Computed values

Ti2MnPt2CuAl2 (P-4m2), Ge substituting for Al, 1 in 8 | rev-vdW-DF2 | density of states within about 0.4 eV of the Fermi energy 0.589 states/eV per atom
hexagonal GaNi₆Mn (P-6m2, no. 187) | PBEsol | second-order elastic constant C13 122.3 GPa | second-order elastic constant C33 369.5 GPa | second-order elastic constant C44 64.26 GPa | max. Γ phonon freq. (computed cell) 302.1 cm-1 | largest local spin magnetic moment μ_spin 3.049 μB | Hill-averaged Poisson ratio 0.322
MgYPt2 (Fm-3m), neutral Y-on-Pt antisite, 32-atom cell, from the pure elements | HSE06 (remark: doubtful: it includes the strain energy of another functional's geometry) | energy of formation 2.37 eV
tetragonal Zn₃AgBa₂Sb₄ (P-4m2, no. 115) | r2SCAN | bulk modulus B 51 GPa
orthorhombic ZnNi₂Y (001) (Pmma, no. 51), slab thickness = 6.5 Å | PBEsol | E_surf 1.05 J/m2
monoclinic Sn₅BaTe₆ (C2/m, no. 12), neutral V_Sn center (site 1 of 3), 36-atom cell, μi = μi(pure element) | PBEsol (remark: doubtful) | energy of formation 1.11 eV
Ti3Cu2O (P4132), (001) surface, 5.0 Å film | r2SCAN | avg. NN distance rNN 2.129 Å | slab thickness between the outermost nuclei 4.030 Å | min. internuclear distance 1.929 Å
Bi3Se4 (R-3m), P substituting for Se (6-fold site), 1 in 16 | LDA | substitution energy E_sub 0.48 eV
orthorhombic Zn₆Hg₄Cd₂Te₃Se₉ (Fmm2, no. 42) | Stillinger-Weber (force field) | average volume per atom 26.7 Å³ per atom
monoclinic Sn₂Si₂Ge₃ (Cm, no. 8), P_Si center (site 2 of 4), substitution level 1/12 | PBEsol | calculated energy gap between occupied and unoccupied states 0.000 eV
monoclinic Sn₂Au₂CuAg (C2/m, no. 12), Pd_Ag center, substitution level 1/6 | HSE06 | density of states within about 0.4 eV of the Fermi energy 0.274 states/eV per atom
orthorhombic In₅CdPd₂ (Amm2, no. 38) | N12 (remark: doubtful: it relaxed to a cell whose proportions differ from the given one's by over 8%) | density of states within about 0.4 eV of the Fermi energy 0.317 states/eV per atom | mixing enthalpy with respect to Cmcm PdIn₃ and Cmcm PdCd₃ -11.60 meV atom⁻¹
hexagonal Ni₃Ta (P6₃/mmc, no. 194), Mo_Ta center, substitution level 1/6 | optB88-vdW | density of states within about 0.4 eV of the Fermi energy 0.609 states/eV per atom
In2PBi (I-42d), (110) surface, 8.9 Å film | r2SCAN | EA 3.86 eV
triclinic Ni₇Pt₄Fe (P-1, no. 2) | MACE-MPA-0 (machine-learned potential) (remark: without LO-TO splitting) | highest Γ-point phonon frequency 246 cm-1
GeBi4Te7 (P-3m1), S substituting for Te (site 2 of 4), 1 in 21 | rVV10 | substitution energy E_sub -0.21 eV
Hf4MnRh3 (P4/mmm), (110) surface, 4.5 Å film | HSE06 | density of states within about 0.2 eV of the Fermi energy 0.484 states/eV per atom | spin polarization around the Fermi energy -24.37 % | largest local spin magnetic moment μ_spin 3.572 μB
tetragonal Pd₉TaMg₂ (P4/mmm, no. 123) | r2SCAN | density of states within about 0.4 eV of the Fermi energy 0.655 states/eV per atom
triclinic RhY₃Si₃ (P-1, no. 2), Ag_Rh center, substitution level 1/4 | r2SCAN | cell parameter a 4.242 Å | unit-cell parameter b 5.696 Å | unit-cell parameter c 12.93 Å | ⟨dNN⟩ (dopant site, 4-fold coordination) 2.615 Å | volumetric strain based on volume per atom 0.862 %
monoclinic Bi₂AgS₃F (P2₁/m, no. 11) | HSE06 (remark: doubtful: it relaxed to a cell whose proportions differ from the given one's by over 8%) | calculated bandgap 1.74 eV
PtAu2Zn (I-4m2), neutral Pt-on-Au antisite (site 2 of 2), 32-atom cell, from the pure elements | r2SCAN | energy of formation -0.09 eV
AgCo2NiF8 (Cmmm), (100) surface, 9.9 Å film | r2SCAN+rVV10 (remark: not the ground state) | largest local spin magnetic moment μ_spin 2.893 μB
cubic CoCs₃H₆ (Fm-3m, no. 225) | HSE06 | average volume per atom 17.9 Å³ per atom
Mg2Pt4Pd2B (I4/mmm) | PET-OMAD-S (machine-learned potential) | average volume per atom 14.4 Å³ per atom
HfTi2C (Cmmm), (100) surface, 9.2 Å film | mBEEF | WF 4.02 eV
K2CuNiF6 (I4/mmm), Ca substituting for K, 1 in 6 | PBEsol | substitution energy E_sub -2.44 eV
Ta3W13 (Amm2), neutral Ta vacancy (next to 1 Ta and 7 W), 32-atom cell, Ta-rich | PET-OMAD-S (machine-learned potential) | energy of formation 4.13 eV
monoclinic In₅NP₃Sb (Cm, no. 8) | PET-OMAD-S (machine-learned potential) | average volume per atom 24.8 Å³ per atom
triclinic Sn₅AlGe₈Te₁₄ (P1, no. 1), pair in the close arrangement | HSE06 (remark: doubtful: it includes the strain energy of another functional's geometry) | binding energy Eb of the defect pair (negative for attraction) -0.159 eV
tetragonal AlZn₂La₃ (110) (P4/mmm, no. 123), slab thickness = 5.2 Å | HSE06 (remark: doubtful) | WF 2.77 eV
tetragonal MnRb₂F₅ (P4/mmm, no. 123) | B3PW91 (remark: not the ground state) | calculated bandgap 3.15 eV
ZrTi2VN4 (R-3m), (11-20) surface, 7.5 Å film | r2SCAN | E_surf 2.63 J/m2